{"formula": "Np2Te5", "sg": "P42/nmc", "xc": "HSE06", "net magnetic moment [μB/atom]": 1.00}
{"formula": "GaFe", "sg": "Pm-3m", "xc": "PBEsol", "net magnetic moment [μB/atom]": 0.34}
{"formula": "Fe3InSn2", "sg": "P6/mmm", "case": "under 16 GPa", "xc": "r2SCAN", "net magnetic moment [μB/atom]": 0.00}
{"formula": "Pt2Co5Ni3", "sg": "P3m1", "case": "at 5 GPa", "xc": "r2SCAN", "net magnetic moment [μB/atom]": 1.19}